formula; case; method; remark; log10 of the lowest-barrier reaction rate (per second) from H2 to metal-bound H and hydroxyl at 100 °C in charge state 0; log10 of the lowest-barrier reaction rate (per second) from H2 to metal-bound H and hydroxyl at 250 °C in charge state 0; log10 of the lowest-barrier reaction rate (per second) from H2 to metal-bound H and hydroxyl at 400 °C in charge state 0
single H2 molecule in an interstitial position in amorphous InGaZnO4 cooled from the melt at 270 K/ps; mean across sites adjacent to voids; HISS + transition-state theory with r2SCAN prefactors; "a learned potential made the glass; not checked against measurements"; 4.8; 6.8; 7.9